Compound; Symmetry; Case; Method; Remark; Result
a single Hf adatom at an A step (with a square microfacet) of Pt(111); -; -; RPBE; the adatom is metastable, as it's lower once it enters or rearranges the surface; energy at the step's foot relative to the terrace -1.372 eV
hexagonal La2O3; P-3m1; Sr on La's site next to a vacancy of O, charge 0, spin 1/2, on the O site with 6 La at a mean 2.73 Å, about Cs symmetry, nucleus: Sr with 6 O at 2.38 to 2.87 Å, part of the defect, 5.65 Å from the atom with the most spin; PBEsol on HSE06 geometries; the isotropic part lacks core polarization; "isotropic ⁸⁷Sr hyperfine coupling a -23.7 MHz; axial ⁸⁷Sr hyperfine coupling b (A∥ = a + 2b) -2.86 MHz"
β-Si3N4(10-10) with 4.5 NH2 and 4.5 NH per nm², after replacing 3.0 NH2 per nm² by Br; -; reaction NH2(surface) + 1/2 Br2(g) → Br(surface) + 1/2 N2(g) + H2(g), 1.32 nm² cell; rev-vdW-DF2//r2SCAN+rVV10; not checked against measurements; mean reaction energy (from zero up to this coverage) 0.33 eV
a free-standing (0001) film of 3 cation layers cut from wurtzite (P63mc) GaN; -; 2×2 cell, with 3 × (OH⁻ added on the positive face and H⁺ added on the negative face) per 35 Å² cell; HSE06 on r2SCAN+rVV10 geometries; "not checked against measurements; sensitive to the arrangement of H"; vacuum level at the polarization's positive face minus that at its negative face 0.64 eV
H/Si(110) at a coverage of one H on every top-layer Si atom; -; etch step (*Si)(*SiH)2SiH + Br2(g) → (*SiH)2SiHBr + *SiBr (Br2 breaking the Si-Si back bond), 1.25 nm² slab model; r2SCAN+rVV10; its k-points omit Γ, so the gap may be too wide; "highest occupied level of the slab (before the step, relative to vacuum) -5.31 eV; lowest unoccupied level of the slab (before the step, relative to vacuum) -3.23 eV; highest occupied level of the slab (after the step, with any gaseous product gone, relative to vacuum) -5.71 eV; lowest unoccupied level of the slab (after the step, with any gaseous product gone, relative to vacuum) -3.61 eV"
the gas-phase protolysis Sn(CH3)4 + CH3C(O)OH → Sn(CH3C(O)O)(CH3)3 + CH4; -; -; ωB97X-D3(BJ); -; "reaction entropy at 298 K and 1 bar -18.1 J/(mol K); zero-point contribution to the reaction enthalpy -3.1 kJ/mol"
Re_4 adsorbed on pristine rutile TiO2(110); -; lowest-energy 3D or upright configuration; r2SCAN+rVV10; depends on the slab's thickness; "shortest Re-Re distance within the cluster 2.29 Å; shortest distance to a surface O atom 2.01 Å; net Bader charge on the cluster 1.79 e; net Hirshfeld spin moment on the cluster 2.6 μB; adhesion energy against the free cluster frozen in this shape (positive if bound) 9.65 eV"
amorphous In-Ga-Zn-O (In:Ga:Zn = 1:3:2); -; "11 O atoms (those within 4 Å of the defect) at interstitial H (charge -1; as H on metal; nearest metals In at 1.9 Å, Ga at 1.9 Å, Zn at 2.0 Å, Ga at 3.1 Å and Ga at 3.3 Å)"; r2SCAN; "not checked against measurements; a learned potential made the glass; usually not the lowest form at this charge; without the cell's charged background, about 0.2 eV higher per unit of positive charge"; mean initial-state O 1s binding-energy shift (relative to the same atoms without the defect) -0.30 eV
adsorbed O2 on Ge(110):H with every surface Ge site bearing one H; -; adsorbed as the whole molecule, 0.74 per square nanometre; HSE06-D3//r2SCAN+rVV10; "not checked against measurements; at best metastable, as a reacted form is lower in r2SCAN+rVV10"; adsorption energy (negative if bound) -0.08 eV
interstitial hydrogen in amorphous indium tin zinc oxide (In:Sn:Zn = 4:1:1); -; q = -1, H attached to an O that binds Zn at 2.01 Å, In at 2.17 Å and In at 2.63 Å, with the second-nearest O 1.88 Å from H; r2SCAN; "a learned potential made the glass; this method's wavenumbers just missed their lab check"; "harmonic O-H stretch wavenumber 3603 cm-1; O-H bond length 0.970 Å; Bader charge of H 0.57 e"
the aqueous cleavage of the Si-H bond of SiH2(OH)-H by water; -; 3 further explicit waters, in pure water, associative path; r2SCAN-D4/SMD//B3LYP-D4; "this method missed its lab check; in ωB97M-V/SMD it lies below a neighboring minimum, so is no barrier from that side"; Gibbs energy of the first transition state relative to the separated reactants (Si-O forms and 2 H transfers, 25 °C) 77.4 kJ/mol
gas-phase dissociative ionization e⁻ + ScPhCl2 → ScCl2⁺ + Ph + 2 e⁻; -; -; PBE0-D3(BJ)//ωB97X-D3(BJ); not checked against measurements; thermochemical threshold energy at 0 K 10.46 eV
(101)-oriented alpha-cristobalite SiO2 with 4.9 Q3 Si-OH surface sites per nm²; -; "band of the O-H stretch of hydrogen-bonded OH bonded to Si (the higher in wavenumber of 2 such; one mode per cell) at the reacting site after the step O-H* + Mo(NMe2)4 → O-Mo(NMe2)3* + HNMe2, A_cell = 1.6 nm²"; PBEsol; "such values missed their lab check in r2SCAN+rVV10; the product may have lower forms"; harmonic wavenumber 3230 cm-1
SiH3Cl(ads) → SiH2Cl(ads) + H(ads) on RhSi(011) (MnP structure, b < a < c), Si termination, Si precoverage 12.6 nm⁻²; -; lateral cell area: 1.58 nm²; RPBE//rev-vdW-DF2; "the search may have missed a lower arrangement of the layer; it binds differently on the clean surface"; energy of the transition state less that on the clean surface, both relative to the gas 0.36 eV
cleavage of the Ge–O bond by HF in water for the Ge(OH)3-OGe(OH)3 cluster model of GeO2; -; 1 M etchant, 4 more waters treated explicitly, associative channel; r2SCAN-D4/SMD//B3LYP-D4; this method missed its lab check; "Gibbs energy barrier at 25 °C (largest rise from the reactants or any minimum reached first, even off the path) 31.1 kJ/mol; log10 of the Eyring rate per bond in s⁻¹ (25 °C, 1 mol/L of etchant) 7.3"
Mn at the Σ3 (111)[1-10] symmetric tilt grain boundary (coherent twin) in fcc Ir; -; 1.3 solute atoms per nm²; r2SCAN; this method missed its lab check; segregation energy from its most stable site in bulk Ir (negative if bound) (most stable site) -0.14 eV
O vacancy holding one H in amorphous In-La oxide (In:La = 5:1); -; Fermi level at the conduction-band minimum, relative to ½O2 and ½H2; HSE06 (relaxed in HSE06); "a learned potential made the glass; not checked against measurements"; standard deviation over sites of the formation energy (charge +1) 0.28 eV
clean InP(001)-2×4 with mixed dimers; -; "reaction NH3(g) → NH2* + H* (dissociative adsorption; NH2 goes to the In atom and H to the P atom) at the two atoms of one dimer (bare In and bare P), 2.77 nm² cell"; rev-vdW-DF2//r2SCAN+rVV10; not checked against measurements; "adsorption energy before reaction (negative if bound) -0.74 eV; reaction energy (from the separated reactants to the product) 0.00 eV"
In on W's site in amorphous W39Si23N38; -; mean over sites; r2SCAN; "not checked against measurements; a learned potential made the glass; some hops differ from the host atom's; sites were chosen for an easy hop of the host's atom"; binding energy to a neighbouring W vacancy (positive if they attract) 0.81 eV
Si0.5Ge0.5(100), with OH on each dimer's Si and H on its Ge, on alternate sides of the row; -; band of the bend of GeH bonded to Ge and two Si (2 modes per cell) at the reacting site after the step O-H* + SiMe3(NMe2) → O-SiMe3* + HNMe2, 1.2 nm² cell; r2SCAN+rVV10; "one random arrangement of the alloy; the product may have lower forms"; "harmonic wavenumber (intensity-weighted mean) 585 cm-1; harmonic wavenumber with D in place of H 417 cm-1"
a-In2O3; -; reaction In-O + NH3 → In-NH2 + H-O of one molecule with one In-O bond, for one 2.1 Å bond chosen for a low-energy transition state, attacked In bonded to 5 O, leaving O bonded to 4 In at 109°, 122° and 123° to that bond; r2SCAN on r2SCAN+rVV10 geometries; "barely checked against measurements; a learned potential made the glass; other bonds change too; probably about 0.2 eV too low, to judge by coupled cluster on molecules; the search is unsure in glasses with a metal; leaves out any barrier to the bond's final parting; includes a lasting rearrangement of the glass"; transition-state energy (relative to the free gas and the empty glass) 1.09 eV
pristine Mo(110); -; "band of the umbrella of CH3 bonded to Mo and Si (mixed with the antisymmetric deformation of CH3 bonded to Mo and Si; 3 modes per cell) at the reacting site after the step SiHMe3 → SiMe3* + H*, A_cell = 1.1 nm²"; r2SCAN+rVV10; "such values missed their lab check in r2SCAN+rVV10; the product may have lower forms"; "harmonic wavenumber of the band's lowest mode 1310 cm-1; harmonic wavenumber of the band's highest mode 1343 cm-1"
cyclic fragment cyclo[CH(SiI3)CHCHCHCH] adsorbed at the Mo/Si-terminated (110) facet of tetragonal MoSi2; -; -; r2SCAN+rVV10//rev-vdW-DF2; "the same calculation in rev-vdW-DF2 missed its lab check on binding energies; some starts fell apart, so it may be short-lived"; "harmonic free energy of adsorption at 10 Pa (200 °C) -1.44 eV; harmonic free energy of adsorption at 10 Pa (300 °C) -1.14 eV; harmonic free energy of adsorption at 10 Pa (400 °C) -0.85 eV"
a-GaZnO (Ga:Zn = 1:1); -; "Zn atom (bonded to 4 O; 2.60 Å from the defect) at interstitial H (charge -1; as a hydroxyl; nearest metals Ga at 2.5 Å, Zn at 2.6 Å, Zn at 2.7 Å, Ga at 2.7 Å and Ga at 3.6 Å)"; LAK on r2SCAN geometries; "such values missed their lab check; a learned potential made the glass; metals trap two of the electrons; includes a lasting rearrangement of the glass"; quadrupole coupling C_Q of ⁶⁷Zn -19.0 MHz
polar orthorhombic (Pca21) Hf0.5Zr0.5O2 with La on 3.12% of the cation sites and P on 3.12% of the cation sites; -; stress-free, Hf15Zr15LaPO64 SQS supercell, one configuration; LDA; not checked against measurements; calculated band gap (counting any defect levels) 3.75 eV
a Si dangling bond (backed by two O and one Si) near the interface of SiO2 on Si(111); -; 1.4 Å into the amorphous SiO2 from interface 1, total charge +1, reaction: Si-H + H in a bond of the channel → bare Si + H2; r2SCAN + transition-state theory with a kT/h prefactor; "one path at one site in one model; the reactants have a lower arrangement; the same calculation in HSE06 missed its lab check"; "log10 of the zero-point-corrected forward rate per second (at 125 °C) -0.4; log10 of the zero-point-corrected forward rate per second (at 400 °C) 5.3"
ordered Hf0.5Zr0.5O2; Pc, monoclinic; complex formed by hafnium-site yttrium and hafnium-site gallium (YHf–GaHf), polar orthorhombic phase, Hf and Zr in alternate (001) planes, charge -1, spin 1/2, about C1 symmetry, nucleus: Zr with 7 O at 2.02 to 2.27 Å, 2.27 Å from the atom with the most spin; DD-PBE0 on HSE06 geometries; "a lower, rearranged state exists; the isotropic part is numerically unsure by about 3 MHz; the isotropic part lacks core polarization"; isotropic ⁹¹Zr hyperfine coupling a 5.82 MHz
the reaction CH3CH2OH* → CH2CH2OH* + H* on Ru(0001) precovered with 1.9 chd per nm²; -; 1.59 nm² cell, chd: 1,3-cyclohexadiene; rev-vdW-DF2; "this method missed its lab check on clean surfaces' barriers; the clean surface's cell may differ in width"; energy of the transition state less that on the clean surface, both relative to the gas 0.33 eV
Al(CH3CH(CH2)CH3)Cp adsorbed on Al-terminated NiAl(100); -; -; rev-vdW-DF2; "an adsorbate's ring lies on the surface, and has nearly left its metal; some starts fell apart, so it may be short-lived"; "net Bader charge on the adsorbate -2.31 e; work function change on adsorption (one adsorbate per 1.49 nm²) 0.04 eV; highest harmonic wavenumber of the adsorbate 2994 cm-1"
θ-Al2O3; C2/m, monoclinic; sulfur in an interstitial position (S_i), lowest-energy structure on the migration pathway; PBEsol; not checked against measurements; relaxation volume (charge 0) 16.1 Å³
Ca interstitial in hydrogenated amorphous silicon (a-Si:H, 10 at.% H); -; charge +2 e, most stable site in each amorphous cell, cell-averaged; r2SCAN; "this method missed its lab check; a learned potential made the glass"; distance from Ca to its nearest atom 2.34 Å
gas-phase reaction MoO2Br2 + CH3SH → MoO2(CH3S)Br + HBr; -; -; CCSD(T)//ωB97X-D3(BJ); the same calculation in ωB97M-V missed its lab check on transition metals' reaction enthalpies; reaction enthalpy at 298 K 23.9 kJ/mol